Calculated properties

With r2SCAN-L, we obtain for Sr2P2S6 (P21/c) a mean ³¹P NMR shielding constant of 185 ppm and a spread in σ_iso(³¹P) between sites of 0 ppm.